Calculated properties

Formula, Functional, Remark, "Vibrational specific heat (harmonic, T = 500 K) [J/(g K)]", "Vibrational specific heat (harmonic, T = 600 K) [J/(g K)]"
"glassy Al-Si-O-N (cation ratio Al:Si = 72:28, N/(N+O) = 0.4)", r2SCAN+rVV10, a learned potential made the glass, 0.996, 1.06
glassy Si-O-N (N/(N+O) = 0.77), r2SCAN+rVV10, a learned potential made the glass, 0.957, 1.03